Calculated properties

compound  symmetry  method  electronic permittivity by r2SCAN
NH4In8(PH4)I10  P1  r2SCAN  6.65
CdGa4ON4  R3m, No. 160  r2SCAN  5.81
ZnMoSeO6  P21212  r2SCAN  4.54
HfSnO4  Cmmm  r2SCAN  4.18